{"compound": "Pd", "space_group": "Fm-3m", "system": "helium in an interstitial position, another low-energy configuration, He with 3 neighboring Pd, 1.42 Å from the closest Pd site of the perfect crystal", "method": "r2SCAN meta-GGA", "remark": "not checked against measurements; run without spin, though r2SCAN would give the crystal moments", "energy above the r2SCAN ground-state configuration (He coordinated by 6 Pd, ZPE not included) [eV]": 0.10}